Computed values

CdPtO₂(OH)₂ (C2/m), (100) surface
functional: r2SCAN
γ_surf: 0.40 J/m²

Ta₄CN₃ (P6̄m2), (202̄3) surface
functional: r2SCAN
γ_surf: 2.94 J/m²

Na₂Ti₉N₁₂ (C2/m), (001) surface
functional: PBEsol
γ_surf: 0.67 J/m²

Ca₂Sc₅O₉ (C2/m), (102̄) surface
functional: r2SCAN
γ_surf: 1.34 J/m²

Rb₃BiS₃ (P2₁3), (110) surface
functional: r2SCAN
γ_surf: 0.24 J/m²

Sr₇Nb₂O₁₂ (R32), (112̄0) surface
functional: r2SCAN
γ_surf: 0.94 J/m²

VIr₄Be₃ (Pmmn), (201) surface
functional: r2SCAN
γ_surf: 2.92 J/m²

Y₂MgPo₄ (Pnma), (100) surface
functional: r²SCAN+rVV10
γ_surf: 0.48 J/m²